DFT results

orthorhombic PdPtSi2 (Pmn21), on the lattice of CoPtSi2 by LAK -> DOS within ~0.2 eV of EF 0.238 states/eV per atom
tetragonal Hf2Sn (I4/mmm) by LDA -> DOS within ~0.2 eV of EF 0.508 states/eV per atom, mean Fermi velocity ⟨vF⟩ 3.263 10⁵ m/s
Ta2V4CN2 (C2) by r²SCAN -> DOS within ~0.2 eV of EF 0.431 states/eV per atom
BaSr (Cmmm) by WC -> DOS within ~0.2 eV of EF 0.912 states/eV per atom, mean Fermi velocity ⟨vF⟩ 3.718 10⁵ m/s, ħω_p (directional average) 2.787 eV, directionally averaged resistivity–mean free path product 27.77 10⁻¹⁶ Ω m²
tetragonal V2Ru3Zn (P4/mmm) by AM05 -> DOS within ~0.2 eV of EF 0.662 states/eV per atom
cubic WV (Pm-3m) by HSEsol -> DOS within ~0.2 eV of EF 0.675 states/eV per atom, mean Fermi velocity ⟨vF⟩ 6.842 10⁵ m/s
tetragonal AgHgSbO4 (I-4) by PBEsol -> DOS within ~0.2 eV of EF 0.163 states/eV per atom
monoclinic TiSn2Se6 (C2/m) by PBEsol -> DOS within ~0.2 eV of EF 0.273 states/eV per atom
SmIr2Si2 (I4/mmm) by HSEsol -> DOS within ~0.2 eV of EF 0.439 states/eV per atom, near-EF spin polarization 46.29 %, largest local magnetic moment (spin contribution) 5.713 Bohr magnetons
cubic MgAg2In (Fm-3m) by TM -> DOS within ~0.2 eV of EF 0.206 states/eV per atom, mean Fermi velocity ⟨vF⟩ 13.90 10⁵ m/s
hexagonal TiAg3 (P63/mmc) by HSE06 -> DOS within ~0.2 eV of EF 0.441 states/eV per atom, near-EF spin polarization 10.69 %, largest local magnetic moment (spin contribution) 1.565 Bohr magnetons
cubic Hf2RuPd (Fm-3m) by r²SCAN+SOC -> DOS within ~0.2 eV of EF 0.678 states/eV per atom, mean Fermi velocity ⟨vF⟩ 5.013 10⁵ m/s
Sc2Pb (P63/mmc), on the lattice of Sc2Sn by r²SCAN -> DOS within ~0.2 eV of EF 1.520 states/eV per atom
trigonal HfSnS2Te2 (P3m1), +3% uniaxial strain along [11-20], other dimensions held by rVV10 -> DOS within ~0.2 eV of EF 0.290 states/eV per atom, strain energy per atom 5.337 meV per atom, uniaxial tensile stress (negative in compression) 2.097 GPa
cubic MnCoPtAl (F-43m) by r²SCAN+rVV10 -> DOS within ~0.2 eV of EF 0.208 states/eV per atom, mean Fermi velocity ⟨vF⟩ 7.908 10⁵ m/s, near-EF spin polarization 75.72 %, largest local magnetic moment (spin contribution) 3.629 Bohr magnetons
tetragonal TiPtNiZn (I-4m2) by PBEsol -> DOS within ~0.2 eV of EF 0.639 states/eV per atom, mean Fermi velocity ⟨vF⟩ 1.542 10⁵ m/s, modulus of rigidity (Hill average) 66.38 GPa, polycrystalline Young's modulus (Hill) 179.1 GPa, elastic stiffness constant C11 227.9 GPa, elastic stiffness constant C12 185.4 GPa